Relaxed structures from a DFT study of Cr on Pt's site at the 1/2⟨110⟩ 60° dislocation in Pt (Fm-3m)

They can include metastable forms and reference structures, such as a clean host or a free molecule. Learned potentials proposed many of the starting structures, and made any amorphous part.

The defect in the dipole's cell (CrPt629, net moment 1.4 μB), relaxed in PBEsol with the first 423 atoms held:
630
Lattice="42.2779 0 -0.6929 1.1936 27.1104 0.6847 0 0 8.3149" pbc="T T T"
Pt 19.886 1.14 -0.294
Pt 26.504 3.087 -0.287
Pt 40.86 10.074 -0.264
Pt 42.398 12.442 -0.335
Pt 14.929 1.365 -0.198
Pt 28.166 5.28 -0.194
Pt 23.306 5.441 -0.23
Pt 25.012 7.633 -0.173
Pt 39.349 7.726 -0.17
Pt 31.406 2.979 -0.138
Pt 41.211 3.319 -0.053
Pt 33.006 5.25 -0.098
Pt 37.839 5.403 -0.083
Pt 29.799 7.508 -0.136
Pt 34.577 7.553 -0.115
Pt 39.685 1.034 0.012
Pt 36.293 3.096 -0.031
Pt 6.497 8.136 0.16
Pt 19.104 19.406 0.208
Pt 3.283 10.302 0.276
Pt 1.832 7.935 0.397
Pt 19.376 26.111 0.375
Pt 3.902 3.552 0.641
Pt 0.425 5.613 0.55
Pt 2.385 1.282 0.67
Pt 5.384 5.79 0.67
Pt 7.409 1.505 0.841
Pt 42.799 23.824 0.782
Pt 39.347 25.862 0.753
Pt 22.359 1.022 1.047
Pt 17.409 1.259 1.143
Pt 24.053 3.176 1.091
Pt 40.049 12.33 1.115
Pt 41.607 14.702 1.062
Pt 12.444 1.446 1.191
Pt 28.954 3.017 1.151
Pt 19.124 3.394 1.151
Pt 9.064 3.68 1.159
Pt 30.59 5.237 1.244
Pt 25.738 5.352 1.16
Pt 20.866 5.542 1.173
Pt 15.929 5.752 1.247
Pt 27.405 7.556 1.227
Pt 22.625 7.728 1.214
Pt 41.734 7.829 1.162
Pt 38.498 9.97 1.181
Pt 33.849 3.011 1.324
Pt 14.135 3.605 1.255
Pt 35.419 5.313 1.308
Pt 40.266 5.507 1.277
Pt 10.762 5.854 1.346
Pt 32.19 7.507 1.269
Pt 36.963 7.631 1.253
Pt 17.899 7.949 1.26
Pt 13.284 8.148 1.343
Pt 19.616 10.17 1.302
Pt 37.2 0.908 1.405
Pt 42.171 1.156 1.377
Pt 38.747 3.204 1.353
Pt 8.763 8.133 1.436
Pt 14.958 10.408 1.369
Pt 21.236 12.392 1.36
Pt 16.558 12.638 1.411
Pt 2.049 26.11 1.411
Pt 7.009 26.345 1.436
Pt 10.299 10.499 1.458
Pt 11.866 12.784 1.473
Pt 18.149 14.861 1.467
Pt 13.451 15.044 1.499
Pt 8.742 15.061 1.545
Pt 15.062 17.283 1.539
Pt 10.327 17.362 1.539
Pt 7.154 19.589 1.536
Pt 3.893 21.74 1.505
Pt 8.726 21.892 1.52
Pt 5.439 24.047 1.453
Pt 5.625 10.413 1.583
Pt 7.17 12.741 1.56
Pt 4.032 14.919 1.631
Pt 5.595 17.263 1.58
Pt 2.381 19.417 1.591
Pt 16.719 19.502 1.596
Pt 11.931 19.631 1.558
Pt 13.566 21.857 1.617
Pt 10.327 24.161 1.561
Pt 4.186 8.041 1.68
Pt 0.937 10.184 1.742
Pt 2.468 12.557 1.679
Pt 0.869 17.07 1.684
Pt 18.426 21.693 1.653
Pt 20.14 23.853 1.695
Pt 15.229 24.049 1.711
Pt 21.849 25.993 1.715
Pt 11.971 26.372 1.709
Pt 16.908 26.219 1.792
Pt 2.878 5.714 1.933
Pt 1.406 3.435 2.005
Pt 4.893 1.414 2.082
Pt 41.839 25.987 2.124
Pt 6.46 3.672 2.175
Pt 42.273 19.314 2.337
Pt 42.398 12.442 2.437
Pt 19.886 1.14 2.478
Pt 9.943 1.492 2.474
Pt 26.504 3.087 2.484
Pt 21.594 3.28 2.498
Pt 23.306 5.441 2.541
Pt 40.859 10.074 2.507
Pt 14.929 1.365 2.573
Pt 31.406 2.979 2.634
Pt 16.637 3.508 2.587
Pt 28.166 5.28 2.577
Pt 18.411 5.65 2.59
Pt 8.079 5.824 2.644
Pt 29.799 7.508 2.636
Pt 25.012 7.633 2.599
Pt 39.349 7.726 2.602
Pt 20.252 7.835 2.617
Pt 36.293 3.096 2.741
Pt 41.211 3.319 2.719
Pt 11.615 3.668 2.662
Pt 33.006 5.25 2.674
Pt 37.839 5.403 2.688
Pt 13.394 5.828 2.683
Pt 34.577 7.553 2.657
Pt 15.576 8.061 2.684
Pt 21.955 10.049 2.667
Pt 17.285 10.295 2.717
Pt 39.685 1.034 2.783
Pt 11.017 8.177 2.773
Pt 12.629 10.482 2.798
Pt 18.898 12.518 2.77
Pt 14.214 12.732 2.826
Pt 2.986 23.939 2.84
Pt 4.534 26.236 2.789
Pt 6.497 8.136 2.932
Pt 7.97 10.47 2.898
Pt 9.519 12.784 2.899
Pt 15.803 14.967 2.87
Pt 11.096 15.078 2.904
Pt 17.423 17.193 2.923
Pt 7.96 17.331 2.938
Pt 12.695 17.344 2.923
Pt 4.767 19.512 2.939
Pt 9.541 19.634 2.925
Pt 1.466 21.637 2.916
Pt 6.312 21.83 2.886
Pt 11.142 21.902 2.95
Pt 7.883 24.131 2.87
Pt 9.486 26.403 2.935
Pt 3.283 10.302 3.048
Pt 4.817 12.664 3.001
Pt 6.387 15.004 2.968
Pt 3.231 17.173 3.01
Pt 19.104 19.406 2.98
Pt 14.325 19.58 2.967
Pt 15.994 21.783 3.035
Pt 12.779 24.121 3.044
Pt 1.679 14.814 3.077
Pt 17.681 23.958 3.103
Pt 19.376 26.111 3.147
Pt 1.832 7.935 3.169
Pt 14.443 26.308 3.173
Pt 0.425 5.613 3.322
Pt 2.385 1.282 3.441
Pt 3.902 3.552 3.412
Pt 5.385 5.79 3.442
Pt 39.347 25.862 3.524
Pt 7.409 1.505 3.613
Pt 42.799 23.824 3.553
Pt 22.359 1.022 3.818
Pt 41.607 14.702 3.833
Pt 17.409 1.259 3.915
Pt 28.954 3.017 3.923
Pt 24.053 3.176 3.863
Pt 19.124 3.394 3.923
Pt 9.064 3.68 3.931
Pt 25.738 5.352 3.931
Pt 20.866 5.543 3.944
Pt 41.734 7.829 3.933
Pt 40.049 12.33 3.886
Pt 12.444 1.446 3.963
Pt 14.135 3.605 4.027
Pt 30.59 5.237 4.016
Pt 40.266 5.507 4.048
Pt 15.929 5.752 4.018
Pt 32.19 7.507 4.04
Pt 27.405 7.556 3.998
Pt 36.963 7.631 4.025
Pt 22.625 7.728 3.986
Pt 17.9 7.949 4.032
Pt 38.498 9.97 3.953
Pt 42.171 1.156 4.149
Pt 33.849 3.011 4.096
Pt 38.747 3.204 4.125
Pt 35.419 5.313 4.079
Pt 10.763 5.854 4.118
Pt 13.284 8.148 4.114
Pt 19.616 10.17 4.074
Pt 14.958 10.408 4.14
Pt 21.236 12.392 4.132
Pt 37.2 0.908 4.177
Pt 8.763 8.133 4.208
Pt 10.299 10.499 4.23
Pt 16.558 12.638 4.183
Pt 11.866 12.784 4.245
Pt 18.149 14.861 4.239
Pt 5.439 24.047 4.225
Pt 2.049 26.11 4.182
Pt 7.009 26.345 4.208
Pt 7.17 12.741 4.331
Pt 13.451 15.044 4.271
Pt 8.742 15.061 4.316
Pt 15.062 17.283 4.311
Pt 10.327 17.362 4.311
Pt 7.153 19.589 4.308
Pt 11.931 19.631 4.33
Pt 3.893 21.74 4.277
Pt 8.726 21.892 4.292
Pt 10.327 24.161 4.332
Pt 5.625 10.413 4.355
Pt 2.468 12.557 4.45
Pt 4.032 14.919 4.403
Pt 5.595 17.263 4.352
Pt 2.381 19.417 4.362
Pt 16.719 19.502 4.367
Pt 18.426 21.693 4.425
Pt 13.566 21.857 4.389
Pt 4.186 8.041 4.452
Pt 0.937 10.184 4.514
Pt 0.869 17.07 4.456
Pt 20.14 23.853 4.467
Pt 15.229 24.049 4.482
Pt 21.849 25.992 4.487
Pt 11.971 26.372 4.48
Pt 16.908 26.219 4.564
Pt 2.878 5.714 4.705
Pt 1.406 3.435 4.777
Pt 4.894 1.414 4.854
Pt 6.46 3.672 4.947
Pt 41.839 25.987 4.895
Pt 42.273 19.314 5.109
Pt 19.886 1.14 5.25
Pt 9.943 1.492 5.246
Pt 42.398 12.442 5.208
Pt 14.929 1.365 5.345
Pt 26.504 3.087 5.256
Pt 21.594 3.28 5.27
Pt 28.166 5.28 5.349
Pt 23.306 5.441 5.313
Pt 40.859 10.074 5.279
Pt 31.406 2.979 5.406
Pt 16.638 3.508 5.359
Pt 11.615 3.668 5.433
Pt 33.006 5.25 5.445
Pt 18.412 5.65 5.362
Pt 8.079 5.824 5.416
Pt 29.799 7.508 5.408
Pt 25.012 7.633 5.37
Pt 34.577 7.553 5.428
Pt 39.349 7.726 5.373
Pt 20.252 7.835 5.389
Pt 21.955 10.049 5.439
Pt 36.293 3.096 5.513
Pt 41.211 3.319 5.491
Pt 37.839 5.403 5.46
Pt 13.394 5.828 5.455
Pt 15.576 8.061 5.456
Pt 11.017 8.177 5.545
Pt 17.285 10.295 5.489
Pt 18.898 12.518 5.542
Pt 39.685 1.034 5.555
Pt 12.629 10.482 5.569
Pt 14.214 12.732 5.597
Pt 15.803 14.967 5.641
Pt 2.986 23.939 5.612
Pt 7.883 24.131 5.642
Pt 4.534 26.236 5.56
Pt 6.497 8.136 5.703
Pt 7.97 10.47 5.67
Pt 9.519 12.784 5.67
Pt 6.387 15.004 5.739
Pt 11.096 15.078 5.675
Pt 17.423 17.193 5.695
Pt 7.96 17.331 5.71
Pt 12.695 17.344 5.695
Pt 4.767 19.512 5.711
Pt 9.541 19.634 5.697
Pt 14.325 19.58 5.739
Pt 1.465 21.637 5.688
Pt 6.312 21.83 5.658
Pt 11.142 21.902 5.722
Pt 9.486 26.403 5.706
Pt 3.283 10.302 5.819
Pt 4.817 12.664 5.772
Pt 1.679 14.814 5.848
Pt 3.231 17.173 5.782
Pt 19.104 19.406 5.751
Pt 15.994 21.783 5.807
Pt 12.779 24.121 5.815
Pt 1.832 7.935 5.94
Pt 17.68 23.958 5.875
Pt 19.376 26.111 5.919
Pt 14.443 26.308 5.944
Pt 0.425 5.613 6.093
Pt 2.385 1.282 6.213
Pt 3.902 3.552 6.184
Pt 5.385 5.79 6.213
Pt 42.799 23.824 6.325
Pt 39.347 25.862 6.296
Pt 7.409 1.505 6.384
Pt 22.359 1.022 6.59
Pt 24.053 3.176 6.634
Pt 41.607 14.702 6.605
Pt 17.409 1.259 6.687
Pt 12.444 1.446 6.735
Pt 28.954 3.017 6.695
Pt 19.124 3.394 6.695
Pt 9.064 3.68 6.702
Pt 25.738 5.352 6.703
Pt 20.866 5.543 6.716
Pt 41.734 7.829 6.705
Pt 38.498 9.97 6.725
Pt 40.049 12.33 6.658
Pt 14.135 3.605 6.798
Pt 30.59 5.237 6.788
Pt 40.266 5.507 6.82
Pt 15.929 5.752 6.79
Pt 32.19 7.507 6.812
Pt 27.405 7.556 6.77
Pt 36.963 7.631 6.797
Pt 22.625 7.728 6.758
Pt 17.9 7.949 6.803
Pt 19.616 10.17 6.846
Pt 37.2 0.908 6.948
Pt 42.171 1.156 6.921
Pt 33.849 3.011 6.867
Pt 38.747 3.204 6.897
Pt 35.419 5.313 6.851
Pt 10.762 5.854 6.889
Pt 13.284 8.148 6.886
Pt 14.958 10.408 6.912
Pt 21.236 12.392 6.904
Pt 8.763 8.133 6.98
Pt 10.299 10.499 7.002
Pt 16.558 12.638 6.954
Pt 11.866 12.784 7.017
Pt 18.149 14.861 7.011
Pt 13.451 15.044 7.042
Pt 3.893 21.74 7.048
Pt 5.439 24.047 6.996
Pt 2.049 26.11 6.954
Pt 7.009 26.345 6.979
Pt 5.625 10.413 7.126
Pt 7.17 12.741 7.103
Pt 8.742 15.061 7.088
Pt 5.595 17.263 7.123
Pt 15.062 17.283 7.083
Pt 10.327 17.362 7.083
Pt 2.381 19.417 7.134
Pt 16.719 19.502 7.139
Pt 7.153 19.589 7.08
Pt 11.931 19.631 7.101
Pt 8.726 21.892 7.063
Pt 10.327 24.161 7.104
Pt 4.186 8.041 7.224
Pt 2.468 12.557 7.222
Pt 4.032 14.919 7.174
Pt 0.869 17.07 7.227
Pt 18.426 21.693 7.196
Pt 13.566 21.857 7.16
Pt 20.14 23.853 7.239
Pt 0.937 10.184 7.286
Pt 15.229 24.049 7.254
Pt 21.849 25.992 7.259
Pt 16.908 26.219 7.336
Pt 11.971 26.372 7.252
Pt 1.406 3.435 7.549
Pt 2.878 5.714 7.477
Pt 4.893 1.414 7.625
Pt 6.46 3.672 7.718
Pt 41.839 25.987 7.667
Pt 42.273 19.314 7.88
Pt 9.943 1.492 8.018
Pt 21.594 3.28 8.042
Pt 16.637 3.508 8.131
Pt 18.411 5.65 8.134
Pt 11.615 3.668 8.205
Pt 8.079 5.824 8.187
Pt 13.393 5.828 8.227
Pt 20.252 7.835 8.16
Pt 15.576 8.061 8.227
Pt 21.955 10.049 8.211
Pt 11.017 8.177 8.317
Pt 17.285 10.295 8.261
Pt 12.629 10.482 8.341
Pt 18.898 12.518 8.314
Pt 4.533 26.236 8.332
Pt 7.97 10.47 8.442
Pt 14.214 12.732 8.369
Pt 9.519 12.784 8.442
Pt 15.803 14.967 8.413
Pt 11.096 15.078 8.447
Pt 6.312 21.83 8.429
Pt 2.986 23.939 8.384
Pt 7.883 24.131 8.414
Pt 4.817 12.664 8.544
Pt 6.387 15.004 8.511
Pt 17.423 17.193 8.467
Pt 7.96 17.331 8.482
Pt 12.695 17.344 8.467
Pt 4.767 19.512 8.483
Pt 9.541 19.634 8.468
Pt 14.325 19.58 8.511
Pt 1.465 21.637 8.46
Pt 11.142 21.902 8.493
Pt 9.485 26.403 8.478
Pt 1.679 14.814 8.62
Pt 3.231 17.173 8.554
Pt 15.994 21.783 8.578
Pt 17.68 23.958 8.647
Pt 12.779 24.121 8.587
Pt 14.443 26.308 8.716
Pt 24.828 0.914 -0.368
Pt 29.763 0.762 -0.28
Pt 39.258 14.589 -0.26
Pt 36.134 9.881 -0.16
Pt 37.696 12.228 -0.211
Pt 31.402 9.783 -0.118
Pt 26.669 9.853 -0.117
Pt 28.28 12.103 -0.078
Pt 32.986 12.089 -0.124
Pt 29.865 14.382 -0.053
Pt 34.556 14.408 -0.138
Pt 31.424 16.693 -0.055
Pt 34.723 0.798 -0.013
Pt 23.579 12.272 -0.045
Pt 25.172 14.497 0.01
Pt 28.471 18.992 0.043
Pt 20.491 14.74 0.061
Pt 26.772 16.733 0.053
Pt 22.112 16.963 0.119
Pt 23.829 19.185 0.161
Pt 25.815 21.382 0.171
Pt 20.868 21.592 0.249
Pt 27.612 23.526 0.165
Pt 29.299 25.68 0.24
Pt 32.67 23.449 0.273
Pt 22.614 23.739 0.269
Pt 24.329 25.875 0.277
Pt 34.323 25.638 0.586
Pt 36.345 21.347 0.761
Pt 37.829 23.591 0.782
Pt 41.306 21.531 0.87
Pt 27.293 0.824 1.028
Pt 39.894 19.209 1.014
Pt 38.441 16.846 1.14
Pt 35.34 12.14 1.225
Pt 36.908 14.484 1.191
Pt 35.207 19.005 1.25
Pt 32.244 0.735 1.261
Pt 29.035 9.797 1.27
Pt 33.769 9.81 1.253
Pt 24.307 9.941 1.271
Pt 30.633 12.069 1.288
Pt 25.927 12.168 1.324
Pt 32.209 14.36 1.295
Pt 33.748 16.679 1.289
Pt 27.515 14.406 1.368
Pt 22.831 14.614 1.423
Pt 29.093 16.656 1.398
Pt 30.694 18.94 1.382
Pt 24.442 16.84 1.476
Pt 19.772 17.082 1.526
Pt 26.149 19.072 1.511
Pt 28.342 21.294 1.5
Pt 30.121 23.443 1.534
Pt 21.473 19.298 1.576
Pt 33.661 21.308 1.577
Pt 23.321 21.484 1.602
Pt 25.101 23.624 1.603
Pt 26.811 25.766 1.622
Pt 31.785 25.635 1.727
Pt 35.268 23.468 2.025
Pt 36.835 25.728 2.112
Pt 40.325 23.709 2.187
Pt 38.852 21.43 2.258
Pt 24.828 0.914 2.404
Pt 40.79 16.961 2.446
Pt 29.762 0.762 2.491
Pt 39.258 14.589 2.512
Pt 37.539 19.103 2.493
Pt 36.133 9.88 2.612
Pt 32.988 12.071 2.649
Pt 37.695 12.226 2.56
Pt 34.554 14.403 2.632
Pt 36.094 16.736 2.605
Pt 31.401 9.778 2.654
Pt 26.668 9.853 2.655
Pt 28.28 12.095 2.695
Pt 23.579 12.272 2.727
Pt 29.864 14.355 2.721
Pt 31.422 16.641 2.736
Pt 34.72 0.796 2.758
Pt 25.17 14.497 2.783
Pt 20.491 14.74 2.833
Pt 26.765 16.729 2.826
Pt 28.448 18.98 2.842
Pt 32.93 19.003 2.761
Pt 30.97 21.246 2.833
Pt 22.111 16.961 2.891
Pt 23.817 19.184 2.935
Pt 25.798 21.379 2.944
Pt 27.604 23.52 2.936
Pt 20.865 21.591 3.021
Pt 32.655 23.44 3.046
Pt 22.612 23.739 3.041
Pt 29.292 25.683 3.014
Pt 24.328 25.874 3.049
Pt 34.313 25.632 3.355
Pt 36.352 21.345 3.532
Pt 41.306 21.53 3.641
Pt 37.829 23.592 3.553
Pt 27.293 0.824 3.8
Pt 39.893 19.209 3.786
Pt 38.44 16.845 3.911
Pt 32.244 0.736 4.032
Pt 29.035 9.796 4.043
Pt 33.769 9.809 4.028
Pt 24.306 9.941 4.042
Pt 35.34 12.141 3.997
Pt 36.907 14.483 3.961
Pt 35.212 19.004 4.022
Pt 30.633 12.066 4.063
Pt 25.927 12.169 4.097
Pt 27.516 14.407 4.141
Pt 32.209 14.359 4.066
Pt 33.748 16.681 4.07
Pt 22.831 14.615 4.195
Pt 29.094 16.658 4.168
Pt 30.687 18.945 4.221
Pt 24.444 16.842 4.25
Pt 19.773 17.083 4.298
Pt 26.157 19.075 4.278
Pt 28.341 21.293 4.277
Pt 33.683 21.306 4.341
Pt 30.117 23.437 4.314
Pt 21.475 19.299 4.35
Pt 23.323 21.485 4.376
Pt 25.102 23.624 4.376
Pt 26.81 25.766 4.394
Pt 31.784 25.634 4.497
Pt 35.275 23.472 4.795
Pt 36.838 25.73 4.882
Pt 38.855 21.428 5.03
Pt 40.326 23.709 4.959
Pt 24.829 0.914 5.176
Pt 40.789 16.96 5.217
Pt 29.763 0.762 5.262
Pt 37.696 12.227 5.332
Pt 39.258 14.589 5.284
Pt 37.533 19.105 5.266
Pt 31.402 9.783 5.427
Pt 26.669 9.854 5.426
Pt 36.134 9.882 5.384
Pt 32.985 12.087 5.421
Pt 34.555 14.408 5.403
Pt 36.1 16.738 5.375
Pt 34.723 0.799 5.529
Pt 28.28 12.103 5.468
Pt 23.578 12.272 5.498
Pt 29.865 14.377 5.496
Pt 31.422 16.681 5.526
Pt 25.173 14.499 5.555
Pt 20.491 14.74 5.604
Pt 26.777 16.736 5.599
Pt 32.897 19.025 5.573
Pt 31.039 21.212 5.625
Pt 22.113 16.964 5.663
Pt 28.481 19.001 5.652
Pt 23.832 19.187 5.706
Pt 25.819 21.383 5.718
Pt 27.611 23.526 5.709
Pt 20.869 21.593 5.794
Pt 32.674 23.449 5.814
Pt 22.615 23.74 5.813
Pt 29.299 25.679 5.785
Pt 24.329 25.875 5.821
Pt 34.324 25.64 6.127
Pt 36.356 21.35 6.304
Pt 37.834 23.593 6.324
Pt 41.306 21.53 6.413
Pt 27.295 0.825 6.572
Pt 39.892 19.21 6.558
Pt 36.908 14.485 6.733
Pt 38.441 16.847 6.683
Pt 32.246 0.738 6.804
Pt 29.035 9.8 6.814
Pt 33.768 9.815 6.798
Pt 24.306 9.94 6.814
Pt 30.633 12.077 6.834
Pt 35.34 12.144 6.768
Pt 32.208 14.38 6.84
Pt 33.763 16.682 6.835
Pt 35.208 19.011 6.791
Pt 25.924 12.164 6.868
Pt 27.517 14.413 6.912
Pt 29.114 16.707 6.942
Pt 22.831 14.615 6.966
Pt 24.445 16.841 7.019
Cr 30.686 18.939 6.955
Pt 28.386 21.32 7.048
Pt 19.773 17.083 7.069
Pt 26.158 19.076 7.051
Pt 21.477 19.3 7.12
Pt 33.685 21.324 7.119
Pt 23.33 21.486 7.146
Pt 30.149 23.446 7.081
Pt 25.107 23.626 7.147
Pt 26.814 25.768 7.166
Pt 31.794 25.64 7.27
Pt 35.281 23.477 7.568
Pt 40.326 23.708 7.731
Pt 36.841 25.732 7.655
Pt 38.853 21.429 7.803
Pt 40.79 16.96 7.989
Pt 37.53 19.106 8.039
Pt 36.1 16.738 8.151
Pt 32.897 19.021 8.265
Pt 31.015 21.214 8.349
